Computed values

| Formula | Symmetry | System | Method | Remark | Result |
|---|---|---|---|---|---|
| the gas-phase dissociative ionization e⁻ + GeH3Me → GeH2Me⁺ + H + 2 e⁻ | - | - | r2SCAN-D4//ωB97X-D3(BJ) | not checked against measurements | thermodynamic energy threshold E_thr at 0 K 10.92 eV |
| bare Si(001)-2×1 | - | reaction NH3(g) → NH2* + H* (dissociative adsorption) at facing atoms of two dimer rows (bare Si and bare Si), 2.36 nm² surface cell | r2SCAN+rVV10 | not checked against measurements; the path was followed in a higher electronic state | reaction energy relative to the separated reactants -2.24 eV |
| alpha-alumina | R3̄c | C_Al–Oᵢ, charge -3, C1 symmetry, local vibrational mode: the 3rd highest of 3 | PBEsol at r2SCAN's lattice | its lab check passed, but had no case like this | harmonic vibrational wavenumber 983 cm⁻¹ |
| InGaZnO4 | P2/m | interstitial F, Ga and Zn ordered in rows, charge -1, atom: F with 1 Ga at 1.96 Å, 2 Zn at 2.02 Å and 6 O at 2.35 to 2.43 Å, part of the defect | PBEsol ΔSCF on r2SCAN geometries | such values missed their lab check, which had only other elements | F 1s core-level binding energy shift relative to substitutional F on the O site in charge state +1 -2.09 eV |